First-principles data

[DD-r2SCANH+SOC] O5PTa (#129), cell parameters taken from TaSbO5: computed band-gap energy = 5.39 eV
[DFT (PBEsol)] La4Pd3PtBi4 (P-43m) (remark: doubtful: the gap is so narrow that the bands may be crossed or inverted): computed band-gap energy = 0.08 eV
[DFT (PBEsol)] Pb3SeSnTe3 (#123), under biaxial strain of +3% in the (001) plane (remark: without LO-TO splitting): top zone-centre optical mode = 122 cm-1
[PBEsol+DMFT] Al2CoNi (#123), cell parameters taken from CoNiZn2: largest local d moment surviving at long times in the paramagnet = 0.042 μ_B, largest unscreened (instantaneous) d-shell local moment = 1.330 μ_B, effective mass enhancement = 1.231
[DFT (r2SCAN)] As3GaIn3P (#25): volume = 26.2 A^3/atom
[DFT (LDA)] Br6HfNa2 (#12) (remark: doubtful: it includes the strain energy of another functional's geometry): E_form = -1.86 eV/atom
[PET-OMAD-S+D3(BJ) (machine-learned potential)] ordered MgS0.5Se0.5 (#166), (0001)-plane biaxial strain: +1%, cell clamped out of plane (remark: without LO-TO splitting): top zone-centre optical mode = 342 cm-1
[DFT (PBEsol)] Ca2KRbSb2 (#99): volume = 38.8 A^3/atom
[DFT (r2SCAN)] O4PbZr (#109): effective mass of electrons = 0.29 m0
[DFT (r2SCAN)] AgAu2InSb (#156): average DOS within approximately ±0.2 eV of the Fermi level = 0.369 states/eV per atom, unscreened plasma energy averaged over polarisation directions = 6.243 eV, Drude ħω_p (ab-plane component) = 6.543 eV, c-axis Drude plasma frequency = 5.596 eV, bulk resistivity × MFP, directional mean = 12.62 10⁻¹⁶ Ω m², product of resistivity and electron mean free path in the ab plane = 11.80 10⁻¹⁶ Ω m²
[mBEEF] TaIn2F8 (C2/m) (remark: doubtful: it includes the strain energy of another functional's geometry): E_form = -2.77 eV/atom
[MS-PBEl] AgLaPt (#129), cell parameters taken from MgLaPt: average DOS within approximately ±0.2 eV of the Fermi level = 0.459 states/eV per atom
[rVV10] Hf2Te6Ti (#164) (remark: without LO-TO splitting): top zone-centre optical mode = 233 cm-1
[rVV10] HfZrPt2Se4Te4 (C2/m): average DOS within approximately ±0.4 eV of the Fermi level = 0.268 states/eV per atom, G_Hill = 24.72 GPa, VRH Young's modulus = 61.65 GPa, highest Gamma-point phonon wavenumber of the calculated cell = 208.8 cm-1, energy of mixing ΔE_mix (reference states: HfPtSe2Te2 and ZrPtSe2Te2, both in space group P-3m1) = 0.139 meV per atom, VRH Poisson's ratio = 0.247
[DFT (r2SCAN)] YNb3Al8 (R3m): ρ(300 K) = 61.7 μΩ-cm
[DFT (r2SCAN)] Ag4HfMg (#65), under 1.5 GPa: volume = 17.7 A^3/atom